When aqueous [MoO3(HPO4)]²⁻ (tetrahedral, singlet, ligand bound by 1 phosphoryl O, protonated at phosphoryl O; ligand, in any protonation state: phosphate) is calculated with ωB97M-V/SMD//B3LYP-D4 with no outer waters, the IAO partial charge of Mo is 1.87 e, the IAO fragment charge of the HPO4 ligand is -1.49 e, the average oxo ligand charge (IAO) is -0.79 e and the partial charge on the most positive H atom from intrinsic atomic orbital analysis is 0.424 e.